Simulation summary

Calculations on ordered MgIn0.5Ga2.5 in Pbam, orthorhombic with DFT-r2SCAN yield an energy width ΔE of the hyperbolic window of 0.00 eV and an average interband contribution to Im(ε) in the 800–2500 nm range of 97.
With DFT-r2SCAN, we obtain for Hf2NbCo in P4/mmm an energy width ΔE of the hyperbolic window of 0.00 eV and an average interband contribution to Im(ε) in the 800–2500 nm range of 43.
With DFT-r2SCAN, we obtain for Cu2AgGa2 in Cmmm, orthorhombic an energy width ΔE of the hyperbolic window of 0.00 eV and an average interband contribution to Im(ε) in the 800–2500 nm range of 35.
With DFT-r2SCAN, we obtain for Ba3Ag9Ga2 in Immm, orthorhombic an energy width ΔE of the hyperbolic window of 0.00 eV and an average interband contribution to Im(ε) in the 800–2500 nm range of 42.
With DFT-r2SCAN, we obtain for YMg14Cu in P-6m2 an energy width ΔE of the hyperbolic window of 0.00 eV and an average interband contribution to Im(ε) in the 800–2500 nm range of 76.
With DFT-r2SCAN, we obtain for LaPdHg in P-62m, hexagonal an energy width ΔE of the hyperbolic window of 0.00 eV and an average interband contribution to Im(ε) in the 800–2500 nm range of 36.
With DFT-r2SCAN, we obtain for Sr2ZnIn3 in Pmm2 an energy width ΔE of the hyperbolic window of 0.08 eV and an average interband contribution to Im(ε) in the 800–2500 nm range of 17.
With r2SCAN+rVV10, we obtain for GaSn2Bi in P4/mmm, tetragonal an energy width ΔE of the hyperbolic window of 0.00 eV and an average interband contribution to Im(ε) in the 800–2500 nm range of 69.
With DFT-r2SCAN, we obtain for PrPtSi in I41md, tetragonal an energy width ΔE of the hyperbolic window of 0.00 eV and an average interband contribution to Im(ε) in the 800–2500 nm range of 38.
With DFT-r2SCAN, we obtain for CaMg2Zn10 in Fmmm, orthorhombic an energy width ΔE of the hyperbolic window of 0.00 eV and an average interband contribution to Im(ε) in the 800–2500 nm range of 65.
With DFT-r2SCAN, we obtain for Ba3AlSn2O9 in P-3m1, trigonal an energy width ΔE of the hyperbolic window of 0.00 eV and an average interband contribution to Im(ε) in the 800–2500 nm range of 1.6.
With DFT-r2SCAN, we obtain for Ti5Ga in P-62m, hexagonal an energy width ΔE of the hyperbolic window of 0.00 eV and an average interband contribution to Im(ε) in the 800–2500 nm range of 48.
With DFT-r2SCAN, we obtain for LaCu2ZnAl in I-4m2, tetragonal an energy width ΔE of the hyperbolic window of 0.00 eV and an average interband contribution to Im(ε) in the 800–2500 nm range of 43.
With DFT-r2SCAN, we obtain for LaNi2Al10 in Cmcm, orthorhombic an energy width ΔE of the hyperbolic window of 0.00 eV and an average interband contribution to Im(ε) in the 800–2500 nm range of 67.
With DFT-r2SCAN, we obtain for Y6PdAg5 in Cmmm an energy width ΔE of the hyperbolic window of 0.00 eV and an average interband contribution to Im(ε) in the 800–2500 nm range of 26.
With DFT-r2SCAN, we obtain for Pd5Bi4 in I4/m an energy width ΔE of the hyperbolic window of 0.00 eV and an average interband contribution to Im(ε) in the 800–2500 nm range of 54.
Calculations on CaMg8Zn4 in I4/mmm with DFT-r2SCAN yield an energy width ΔE of the hyperbolic window of 0.00 eV and an average interband contribution to Im(ε) in the 800–2500 nm range of 61.
Calculations on MgGaSn2 in P4/mmm with DFT-r2SCAN yield an energy width ΔE of the hyperbolic window of 0.00 eV and an average interband contribution to Im(ε) in the 800–2500 nm range of 51.
With DFT-r2SCAN, we obtain for CaIrInSn in Amm2, orthorhombic an energy width ΔE of the hyperbolic window of 0.00 eV and an average interband contribution to Im(ε) in the 800–2500 nm range of 27.
Calculations on Sr2Ag3In2 in Cmcm, orthorhombic with DFT-r2SCAN yield an energy width ΔE of the hyperbolic window of 0.00 eV and an average interband contribution to Im(ε) in the 800–2500 nm range of 36.
With DFT-r2SCAN, we obtain for LaCu5Si3 in Cmcm, orthorhombic an energy width ΔE of the hyperbolic window of 0.00 eV and an average interband contribution to Im(ε) in the 800–2500 nm range of 40.
Calculations on MoPd6Cu in P4/mmm, tetragonal with DFT-r2SCAN yield an energy width ΔE of the hyperbolic window of 0.00 eV and an average interband contribution to Im(ε) in the 800–2500 nm range of 66.
Calculations on Ti3Fe2Ag in P4/mmm, tetragonal with DFT-r2SCAN yield an energy width ΔE of the hyperbolic window of 0.00 eV and an average interband contribution to Im(ε) in the 800–2500 nm range of 39.
With DFT-r2SCAN, we obtain for CaPt2Sn2 in P21/m, monoclinic an energy width ΔE of the hyperbolic window of 0.00 eV and an average interband contribution to Im(ε) in the 800–2500 nm range of 42.
With DFT-r2SCAN, we obtain for LaPdCuSb2 in P4/nmm an energy width ΔE of the hyperbolic window of 0.00 eV and an average interband contribution to Im(ε) in the 800–2500 nm range of 30.
Calculations on AgAl2 in P3m1, trigonal with DFT-r2SCAN yield an energy width ΔE of the hyperbolic window of 0.00 eV and an average interband contribution to Im(ε) in the 800–2500 nm range of 88.
With DFT-r2SCAN, we obtain for La2ZnAl7 in P4mm an energy width ΔE of the hyperbolic window of 0.00 eV and an average interband contribution to Im(ε) in the 800–2500 nm range of 41.
Calculations on Y4Pt3Ag in Pm with DFT-r2SCAN yield an energy width ΔE of the hyperbolic window of 0.00 eV and an average interband contribution to Im(ε) in the 800–2500 nm range of 36.
Calculations on Ba3Au2Al7 in R-3m, rhombohedral with DFT-r2SCAN yield an energy width ΔE of the hyperbolic window of 0.00 eV and an average interband contribution to Im(ε) in the 800–2500 nm range of 40.
Calculations on Mg6AlSn in Amm2, orthorhombic with DFT-r2SCAN yield an energy width ΔE of the hyperbolic window of 0.00 eV and an average interband contribution to Im(ε) in the 800–2500 nm range of 81.
With DFT-r2SCAN, we obtain for Mg3AgGa12 in P4/mmm, tetragonal an energy width ΔE of the hyperbolic window of 0.00 eV and an average interband contribution to Im(ε) in the 800–2500 nm range of 101.
With DFT-r2SCAN, we obtain for InNbSeS in P3m1, trigonal an energy width ΔE of the hyperbolic window of 0.24 eV and an average interband contribution to Im(ε) in the 800–2500 nm range of 27.